With r2SCAN, we obtain for Ag2ZnTe2 (space group P42/nmc) an enthalpy of formation of -0.20 eV atom⁻¹.